Simulation summary

Mo_{Ti} (site 3 of 4) in Ti₄Nb₃VN₈ [Cm, monoclinic] (on 1 of 12 sublattice sites) was studied in DFT (LDA) (remark: doubtful: it includes the strain energy of another functional's geometry), where its substitution energy equals 3.26 eV.

Pb_{As} (next to 6 Hf) in Hf₃ZrBi₂As₂ [P3m1, trigonal] (on 1 of 8 sublattice sites) was studied in r2SCAN+SOC (remark: doubtful: it includes the strain energy of another functional's geometry), where its substitution energy equals 2.68 eV.

Within vdW-DF3-opt1, P_{Se} (3-fold site) in Pt₄CuSe₈ [R3̄m, rhombohedral] (on 1 of 16 sublattice sites) (remark: doubtful: it includes the strain energy of another functional's geometry) is found to have a substitution energy of 0.60 eV.

Within r2SCAN+SOC, Sn substituting for Ga in BaAu2GaGe [Cmme] (1 in 6) (remark: doubtful: it includes the strain energy of another functional's geometry) is found to have a substitution energy of 0.05 eV.

Within r2SCAN+rVV10, Ti_{Nb} in TaNbRu₄Rh₂ [P4/mmm, tetragonal] (on 1 of 4 sublattice sites) (remark: doubtful: it includes the strain energy of another functional's geometry) is found to have a substitution energy of -0.31 eV.

Within DFT-r2SCAN, Co_{Ni} in Ru₅Ni [R32, rhombohedral] (on 1 of 4 sublattice sites) is found to have a substitution energy of 0.19 eV.

P_{C} (site 1 of 2) in GeSiC [Cm, monoclinic] (on 1 of 12 sublattice sites) was studied in DFT-HSE06, where its substitution energy equals -0.19 eV.

Within r2SCAN+SOC, In_{Ga} in V₄GaC₂ [Cmcm, orthorhombic] (on 1 of 6 sublattice sites) is found to have a substitution energy of 1.59 eV.

I_{Se} (site 2 of 3) in Hg₆SSe₅ [C2, monoclinic] (on 1 of 15 sublattice sites) was studied in r2SCAN+D3(BJ), where its substitution energy equals 0.64 eV.

P_{Si} (site 1 of 2) in NbMoSi₂C₄ [P3m1, trigonal] (on 1 of 8 sublattice sites) was studied in DFT-r2SCAN, where its substitution energy equals 0.77 eV.

Within DFT-r2SCAN, Al_{Ga} in D03 Fe₃Ga (on 1 of 8 sublattice sites) is found to have a substitution energy of -0.36 eV.

Zn substituting for Ga (site 4 of 4) in Ga4Al2P3Sb3 [P3m1] (1 in 12) was studied in mBEEF (remark: doubtful: it includes the strain energy of another functional's geometry), where its substitution energy equals 0.14 eV.